DFT results

Zn2TeSe (P-4m2)
functional: Stillinger-Weber (force field)
average volume per atom: 25.6 Å³ per atom